BaAg₂As₂ (100) in I4/mmm (6.7 Å slab) was studied in PBEsol, where its average DOS within approximately ±0.2 eV of the Fermi level equals 0.445 states/eV per atom.

SnGe (0001) in P6̄m2 (H-passivated thin film, t = 14.4 Å) was studied in PBEsol, where its average DOS within approximately ±0.2 eV of the Fermi level equals 0.028 states/eV per atom.

The (110) surface of MgCd in Pmma (4.1 Å film) was studied in r2SCAN, where its average DOS within approximately ±0.2 eV of the Fermi level equals 0.471 states/eV per atom.

A thin film exposing the (100) face of Pt₂Pd₃ (film thickness ~8 Å, {211}-oriented with respect to the parent cubic axes, Ru in place of the outermost Pd) was studied in PBE, where its average DOS within approximately ±0.2 eV of the Fermi level equals 1.554 states/eV per atom, its spin polarisation in the vicinity of the Fermi level equals -9.42 % and its largest atomic spin magnetic moment equals 1.101 Bohr magnetons.

Within PBE, MoGe₂ (010) in Pnma (7.0 Å slab) is found to have an average DOS within approximately ±0.2 eV of the Fermi level of 0.468 states/eV per atom.

Within PBE, Co₃Mn in Pm3̄m (remark: doubtful) is found to have an average DOS within approximately ±0.2 eV of the Fermi level of 1.930 states/eV per atom and an average vF of 2.204 10⁵ m/s.

Within LDA, Zr₂Si (101) in I4/mcm (6.2 Å slab) is found to have an average DOS within approximately ±0.2 eV of the Fermi level of 1.070 states/eV per atom.

The (100) surface of Ni2CuSn in Ama2 (8.5 Å film) was studied in PBEsol, where its average DOS within approximately ±0.2 eV of the Fermi level equals 0.661 states/eV per atom.

Ta₂NbSi₆ (001) in C222 (19.8 Å slab) was studied in r2SCAN, where its average DOS within approximately ±0.2 eV of the Fermi level equals 0.531 states/eV per atom.

VSe₂ in P3̄m1 was studied in LDA, where its average DOS within approximately ±0.2 eV of the Fermi level equals 0.798 states/eV per atom, its average vF equals 3.066 10⁵ m/s and its largest atomic spin magnetic moment equals 0.000 Bohr magnetons.

Within r2SCAN, TiMoSi₄ in F222 is found to have an average DOS within approximately ±0.2 eV of the Fermi level of 0.313 states/eV per atom.

A thin film exposing the (100) face of TiIrO₄ (thickness ≈ 10 Å, indexed as {110} in the underlying tetragonal cell) was studied in PBEsol, where its average DOS within approximately ±0.2 eV of the Fermi level equals 0.579 states/eV per atom.